| crystal | system | method | remark | vacancy-assisted diffusion activation energy measured from the Ta self-diffusion value (difference of migration barriers, less the binding to the vacancy) [eV] |
|---|---|---|---|---|
| Ru-for-Ta substitution in amorphous Ta50N32O18 | mean value over the sites sampled | PBEsol on r²SCAN geometries | not checked against measurements; a learned potential made the glass; the electronic state varies in some hops; some hops differ from the host atom's; sites were chosen for an easy hop of the host's atom | 0.87 |
| Bi-for-Ta substitution in amorphous TaB2 | mean value over the sites sampled | PBEsol on r²SCAN geometries | not checked against measurements; a learned potential made the glass; only 1 site gave a value; sites were chosen for an easy hop of the host's atom | -1.35 |